First-principles data

Q: What does RPBE//r2SCAN+rVV10 give for the reaction MoCl5 → MoCl4* + Cl* (dissociative adsorption) on bare Mo(110) (1.12 nm² cell) (remark: not checked against measurements)?
A: The energy of the product at the best site found, relative to the separated reactants is -5.35 eV.

Task: estimate the r2SCAN+rVV10 result for the reaction [C2H3O2]* + Ru(EtCp)(NC4H4) → EtCp* + [C2H3O2]Ru(NC4H4) (Ru(EtCp)(NC4H4) = (ethylcyclopentadienyl)(pyrrolyl)ruthenium) at a full inhibitor layer of acetic acid (bound by AcOH + OH* → C2H3O2* + H2O; 3.4 per nm²) on amorphous SiO$_2$ surface with an OH density of 4.1 nm⁻² (slab cell with a surface area of 1.45 nm²) (remark: not checked against measurements; one patch of a glass that a learned potential made; the slab has a lower form).
Answer: reaction energy between isolated reactants and isolated products 2.71 eV

Task: estimate the r2SCAN+rVV10//rev-vdW-DF2 result for the reaction Si2H6* → SiH3SiH2* + H* on Si-terminated tetragonal MoSi2(112) (remark: not checked against measurements).
Answer: reaction energy with each species adsorbed separately -1.33 eV

Q: What does RPBE//rev-vdW-DF2 give for the surface reaction CH$_3$CCH* → CH$_2$CCH* + H* on the Si-terminated PtSi(011) surface (axes b < a < c) (remark: not checked against measurements)?
A: The reaction energy with each species adsorbed separately is 0.44 eV.

Task: estimate the HSE06-D3(BJ)//r2SCAN+rVV10 result for the reaction [C4H9S]* + MoCl5 → Cl* + [C4H9S]MoCl4 at a full inhibitor layer of butanethiol (bound by BuSH + OH* → C4H9S* + H2O; 5.7 per nm²), less one molecule per cell, on w-CoO(0001) with a bridging OH density of 5.7 × 10¹⁴ cm⁻² (Co native oxide model) (slab cell with a surface area of 1.40 nm²) (remark: not checked against measurements; other bonds change too).
Answer: reaction energy between isolated reactants and isolated products -0.17 eV

Q: What does rev-vdW-DF2 give for MoO(NH$_2$)_ads → MoO_ads + NH$_2$_ads on Mo$_2$N(001) (β phase, Mo/N surface termination) (remark: this method puts whole depositions too far uphill)?
A: The reaction energy with each species adsorbed separately is 1.16 eV.

Q: What does RPBE//rev-vdW-DF2 give for CH$_3$OH* → CH$_3$* + OH* on Co/Si-terminated CoSi(100) (remark: not checked against measurements)?
A: The reaction energy with each species adsorbed separately is -0.97 eV.

Q: What does r2SCAN+rVV10//rev-vdW-DF2 give for the reaction CpH* → (Cp)* + H* on Al-terminated RuAl(100) (remark: not checked against measurements)?
A: The reaction energy with each species adsorbed separately is 0.12 eV.

Task: estimate the r2SCAN+rVV10 result for the reaction [C2H3O2]* + Ru(tmm)(CO)3 → [C2H3O2]Ru(tmm)(CO)2* + CO (Ru(tmm)(CO)3 = tricarbonyl(trimethylenemethane)ruthenium) at a full inhibitor layer of acetic acid (bound by AcOH → C2H3O2* + ½ H2; 7.4 per nm²) on clean (110) facet of W (slab cell with a surface area of 1.48 nm²) (remark: not checked against measurements).
Answer: ΔE$_{rxn}$ (separated reactants → adsorbed products) 0.74 eV and reaction energy between isolated reactants and isolated products 0.87 eV

Task: estimate the optB88-vdW//r2SCAN+rVV10 result for the reaction Si(nPr)(OMe)3 → Si(nPr)(OMe)2* + OMe* (Si(nPr)(OMe)3 = trimethoxy(propyl)silane) on amorphous Ta$_2$O$_5$ surface with an OH density of 4.7 nm⁻² (slab cell with a surface area of 1.27 nm²) (remark: not checked against measurements; one patch of a glass that a learned potential made; the slab has a lower form).
Answer: reaction energy with the products still adsorbed and the surface annealed, referenced to the separated reactants -1.66 eV

Q: What does optB88-vdW//rev-vdW-DF2 give for the decomposition of surface-bound SiCl$_2$ to surface-bound SiCl and Cl on Rh(111) with 15.9 coadsorbed Si atoms per nm² (lateral cell area: 1.01 nm²) (remark: not checked against measurements)?
A: The reaction energy with each species adsorbed separately is 0.22 eV.

Task: estimate the RPBE//rev-vdW-DF2 result for the reaction ScCl* → Sc* + Cl* on Al/Sc-terminated Al3Sc(111) precovered with 13.8 Al per nm² (lateral cell area: 1.16 nm²) (remark: this method puts whole depositions too far uphill).
Answer: reaction energy with each species adsorbed separately 1.53 eV